First-principles data

We ran r2SCAN+rVV10 on Mn_3 supported on β-Si3N4 (10-10) with 4.5 NH2 per nm² and 4.5 NH per nm² (best structure from the search, no reaction with the substrate) (remark: this method missed its lab check; may include a change of the surface itself) and found that its binding energy per atom against isolated adatoms (positive if bound) is 0.67 eV, its energy to detach one atom as an isolated adatom is 1.33 eV and its binding energy per atom against free atoms (positive if bound) is 1.33 eV.
We ran RPBE on a 5-atom Rh cluster on bare RuO2(110) (lowest form found, unreacted with the surface) (remark: the same calculation in r2SCAN+rVV10 missed its lab check; the intact adatom is only metastable; the slab's magnetism may be an artefact) and found that its binding energy per atom against isolated adatoms (positive if bound) is 1.24 eV and its energy to detach one atom as an isolated adatom is 2.03 eV.
When a 3-atom Zn nanocluster on Ru(0001) with O occupying 25% of the hcp hollows in a (2×2) superstructure (best structure from the search, no reaction with the substrate) is calculated with DFT (PBEsol) (remark: the same calculation in r2SCAN+rVV10 missed its lab check), the binding energy per atom against isolated adatoms (positive if bound) is 0.13 eV, the energy to detach one atom as an isolated adatom is 0.11 eV, the energy per atom relative to the bulk metal is 0.02 eV and the binding energy per atom against free atoms (positive if bound) is 1.56 eV.
When a 2-atom Re cluster on monolayer MoTe2 (lowest form found, unreacted with the surface) is calculated with rev-vdW-DF2 (remark: the same calculation in r2SCAN+rVV10 missed its lab check; an atom lies within the surface; includes the cost of raising sunken adatoms to the surface; rests on an intact structure that is metastable against reacting with the surface), the binding energy per atom against isolated adatoms (positive if bound) is -1.59 eV and the energy to detach one atom as an isolated adatom is -3.17 eV.